| crystal | space group | functional | remark | bulk modulus K [GPa] |
|---|---|---|---|---|
| SrMgCu2Zn2 | P-3m1 | SevenNet-0 (machine-learned potential) | - | 48 |
| Ca₅Ag₄Zn | P4/mmm | DFT-PBEsol | - | 41 |
| Ti₅ZnSb₂ | I4/mcm | PET-OMAD-S (machine-learned potential) | - | 118 |
| Ti₅Fe₄Rh | P4/mmm | SevenNet-0 (machine-learned potential) | - | 180 |
| Hf₃ZrPd₄Ge₄ | Pm | DFT-r2SCAN | - | 166 |
| Sr₂RuGa₃ | P6₃/mmc | DFT-PBEsol | - | 60 |
| Sc3Hf2ZrN6 | C2/m | DFT-PBEsol | - | 243 |
| Hf₈NbC₆ | C2/m | PET-OMAD-S (machine-learned potential) | - | 170 |
| RhMnNi₂Se₈ | C2/m | r2SCAN+rVV10 | not the ground state | 54 |
| Pt₂PdNi₅ | R3m | EAM (force field) | - | 175 |
| Mn₅Co | Cmmm | DFT-PBEsol | doubtful | 208 |
| Sc₈Se₅S | Immm | MACE-MPA-0 (machine-learned potential) | - | 66 |